We ran PBE on CuAu-I ordered In₀.₅Ga₀.₅As (P4̄m2) (+1.5% biaxial strain parallel to (001)) and found that its lattice constant a is 4.282 Å, its lattice constant c is 5.896 Å, its density is 5.135 g/cm³, its mean distance to the nearest neighbour is 2.571 Å, its shortest distance from In to its first shell of neighbours is 2.661 Å and its longest distance from In to its first shell of neighbours is 2.661 Å.
We ran PBE on ordered Sn₀.₇₅Ge₀.₂₅O₂ (Cmmm) and found that its formation energy is -1.61 eV/atom.
We ran r²SCAN on Na1 S2 Yb1 (R3̄m) (+2% [0001] uniaxial strain, lateral dimensions fixed) (remark: 4f levels left out) and found that its energy relative to the unstrained cell is 1.993 meV/atom and its uniaxial stress, positive in tension is 1.491 GPa.
When ZnB2I8 (P-3m1) is calculated with vdW-DF, the hole mass (harmonic mean over directions) is 1.235 m_e.